First-principles data

With r2SCAN on HSE06 geometries, we obtain for Ga on Al's site next to a vacancy of N in wurtzite AlN in P63mc (charge 0, spin 1/2, about C1 symmetry, nucleus: N with 4 Al at 1.88 to 1.90 Å, 4.79 Å from the atom with the most spin) a C_Q(¹⁴N) of -0.12 MHz and an integrated spin magnetization in the atom's Voronoi volume of 0.043 electrons.